r²SCAN predicts that monoclinic LaCa$_4$B$_3$O$_{10}$ (No. 8) (at 5 GPa) has a computed minimum direct band gap of 5.185 eV.